{"compound": "α-cristobalite SiO2(101) with 4.9 single silanols per nm²", "system": "loss peak (mostly the symmetric C-H stretch of CH3 bonded to N) in the infrared difference spectrum (after less before, reacting groups only, field normal to the surface, 20 cm-1 line width) of the step O-Hf(C5H5)(NMe2)(OH)* + H2O → O-Hf(C5H5)(OH)2* + HNMe2 (earlier: HfCp(NMe2)3 binds at O-H and loses NMe2 as HNMe2, then H2O replaces the grafted group's NMe2 with OH, releasing HNMe2), 1.6 nm² cell", "method": "r²SCAN+rVV10", "remark": "not checked against measurements; the product may have lower forms", "infrared intensity lost (per cell, as that of one line of the same height) [km/mol]": 69}